- Ir2Ni6Mn [P-1]: DFT (r2SCAN) shortest Ni–Ni distance 2.43 angstrom, minimum nickel–iridium bond distance d_min 2.51 angstrom, minimum manganese–nickel bond distance d_min 2.56 angstrom
- YTiFe11C [Imm2]: DFT (r2SCAN) minimum iron–carbon bond distance d_min 1.90 angstrom, minimum titanium–iron bond distance d_min 2.39 angstrom, shortest Fe–Fe distance 2.43 angstrom, minimum yttrium–carbon bond distance d_min 2.44 angstrom
- AlNaSe2 [C2/c]: DFT (r2SCAN) minimum aluminum–selenium bond distance d_min 2.38 angstrom, minimum sodium–selenium bond distance d_min 2.98 angstrom
- V2AlF9 [P-3m1]: r²SCAN+U minimum aluminum–fluorine bond distance d_min 1.80 angstrom, minimum vanadium–fluorine bond distance d_min 1.93 angstrom
- Eu2PtH4 [I4/mmm]: DFT (r2SCAN) minimum platinum–hydrogen bond distance d_min 1.66 angstrom, minimum europium–hydrogen bond distance d_min 2.37 angstrom
- LiK2GeCl5 [Cmc21]: r²SCAN+rVV10 minimum germanium–chlorine bond distance d_min 2.32 angstrom, minimum lithium–chlorine bond distance d_min 2.36 angstrom, minimum potassium–chlorine bond distance d_min 3.03 angstrom
- CeK2SbSe4 [P2/m]: r²SCAN+rVV10 minimum antimony–selenium bond distance d_min 2.90 angstrom, minimum cerium–selenium bond distance d_min 2.97 angstrom, minimum potassium–selenium bond distance d_min 3.27 angstrom
- V2MnMgO6 [Cm]: r²SCAN+U minimum vanadium–oxygen bond distance d_min 1.64 angstrom, minimum magnesium–oxygen bond distance d_min 1.96 angstrom, minimum manganese–oxygen bond distance d_min 1.98 angstrom
- SrCa2AsCl3 [P4/mmm]: r²SCAN+rVV10 minimum calcium–arsenic bond distance d_min 2.89 angstrom, minimum calcium–chlorine bond distance d_min 2.89 angstrom, minimum strontium–chlorine bond distance d_min 2.89 angstrom
- Sc3O [P6322]: DFT (r2SCAN) minimum scandium–oxygen bond distance d_min 2.25 angstrom
- SnNbNi2 [P63/mmc]: DFT (r2SCAN) shortest Ni–Ni distance 2.44 angstrom, minimum nickel–tin bond distance d_min 2.53 angstrom, minimum nickel–niobium bond distance d_min 2.69 angstrom
- Pd4Y3Ca [P4/mmm]: DFT (r2SCAN) minimum yttrium–palladium bond distance d_min 2.99 angstrom, minimum calcium–palladium bond distance d_min 3.07 angstrom
- Ir5Nb2Ti [Pbam]: DFT (r2SCAN) minimum niobium–iridium bond distance d_min 2.68 angstrom, minimum titanium–iridium bond distance d_min 2.68 angstrom
- FeSeS [Pmn21]: DFT (r2SCAN) minimum iron–sulfur bond distance d_min 2.25 angstrom, minimum iron–selenium bond distance d_min 2.34 angstrom
- Ga2Ni3Y [P6/mmm]: DFT (r2SCAN) minimum nickel–gallium bond distance d_min 2.41 angstrom, minimum yttrium–gallium bond distance d_min 2.99 angstrom
- Al2IrRhCa [P4/nmm]: DFT (r2SCAN) minimum rhodium–aluminum bond distance d_min 2.43 angstrom, minimum iridium–aluminum bond distance d_min 2.49 angstrom, minimum calcium–rhodium bond distance d_min 3.20 angstrom
- RbAlP2O7 [P-1]: DFT (r2SCAN) minimum phosphorus–oxygen bond distance d_min 1.50 angstrom, minimum aluminum–oxygen bond distance d_min 1.88 angstrom, minimum rubidium–oxygen bond distance d_min 2.83 angstrom
- CoNi2S3 [P3m1]: DFT (r2SCAN) minimum nickel–sulfur bond distance d_min 2.17 angstrom, minimum cobalt–sulfur bond distance d_min 2.19 angstrom
- PdLa4Te3 [P2/c]: r²SCAN+rVV10 minimum lanthanum–palladium bond distance d_min 2.93 angstrom, minimum lanthanum–tellurium bond distance d_min 3.17 angstrom
- LuPtGe [Pnma]: DFT (r2SCAN) minimum platinum–germanium bond distance d_min 2.52 angstrom, minimum lutetium–platinum bond distance d_min 2.95 angstrom
- PdAg2Zn4 [P2/m]: DFT (r2SCAN) minimum palladium–zinc bond distance d_min 2.61 angstrom, minimum silver–zinc bond distance d_min 2.70 angstrom
- Zn8Au6Ge [R-3]: DFT (r2SCAN) minimum gold–zinc bond distance d_min 2.55 angstrom, minimum gold–germanium bond distance d_min 2.67 angstrom
- BaAsF [C2/m]: r²SCAN+rVV10 shortest As–As distance 2.47 angstrom, minimum barium–fluorine bond distance d_min 2.61 angstrom
- Zn4La3Sr [P4/mmm]: DFT (r2SCAN) minimum lanthanum–zinc bond distance d_min 3.24 angstrom, minimum strontium–zinc bond distance d_min 3.31 angstrom